Computed values

| crystal | symmetry | method | formation energy [eV/atom] |
|---|---|---|---|
| Ba3NiO4 | R-3c | r²SCAN+U | -2.4 |